DFT results

Formula & Case & Functional & Calculated band gap E$_{g}$ [eV] \\
\hline
NaBa2RuO6 & (110) film, about 12 Å thick, with C for the outermost O & DFT (PBEsol) & 0.00 \\